| Formula | Space group | System | Theory | Result |
|---|---|---|---|---|
| cubic OsSi | Pm-3m | unsupported Ø 0.48 nm nanowire with [110] axial orientation, made, Os$_3$Si$_3$ per period, 6 atoms in total | r2SCAN meta-GGA | proportion of bulk bonds up to 3.05 Å long missing from the unrelaxed as-cut structure 57 %; fraction of atoms with CN < CN_bulk in the ideal bulk-truncated structure 100 % |
| orthorhombic ZrSi$_2$ | Cmcm | unsupported Ø 0.59 nm nanowire with [001] axial orientation, made, Zr$_2$Si$_4$ per period, 6 atoms in total | r2SCAN meta-GGA | proportion of bulk bonds up to 3.27 Å long missing from the unrelaxed as-cut structure 38 %; fraction of atoms with CN < CN_bulk in the ideal bulk-truncated structure 100 % |
| tetragonal Ta$_2$Si | I4/mcm | unsupported Ø 0.85 nm nanowire with [001] axial orientation, made, Ta$_{12}$Si$_6$ per period, 18 atoms in total | r2SCAN meta-GGA | proportion of bulk bonds up to 3.16 Å long missing from the unrelaxed as-cut structure 29 %; fraction of atoms with CN < CN_bulk in the ideal bulk-truncated structure 78 % |
| tetragonal WSi$_2$ | I4/mmm | unsupported Ø 2.04 nm nanowire with [100] axial orientation, made, W$_{26}$Si$_{52}$ per period, 78 atoms in total | r2SCAN meta-GGA | proportion of bulk bonds up to 3.13 Å long missing from the unrelaxed as-cut structure 13 %; fraction of atoms with CN < CN_bulk in the ideal bulk-truncated structure 37 % |
| cubic TaN | Fm-3m | unsupported Ø 0.61 nm nanowire with [100] axial orientation, made, Ta$_6$N$_6$ per period, 12 atoms in total | r2SCAN meta-GGA | proportion of bulk bonds up to 2.64 Å long missing from the unrelaxed as-cut structure 28 %; fraction of atoms with CN < CN_bulk in the ideal bulk-truncated structure 100 % |
| cubic Co | Fm-3m | unsupported Ø 1.27 nm nanowire with [110] axial orientation, made, 30 atoms per period | DFT (PBEsol) | proportion of bulk bonds up to 2.94 Å long missing from the unrelaxed as-cut structure 17 %; fraction of atoms with CN < CN_bulk in the ideal bulk-truncated structure 53 % |